Simulation summary

## Si, Al_{Si}-Pt_{Si} complex, charge 0, spin 1/2, about C1 symmetry, nucleus: Si with 1 Pt at 2.34 Å and 3 Si at 2.34 to 2.39 Å, 4.02 Å from the atom with the most spin
HSE06 results
remark: the isotropic part lacks core polarization
smallest-magnitude principal value of the ²⁹Si hyperfine tensor: -15.9 MHz
intermediate-magnitude principal value of the ²⁹Si hyperfine tensor: -17.9 MHz
²⁹Si principal hyperfine coupling constant of largest magnitude: -44.2 MHz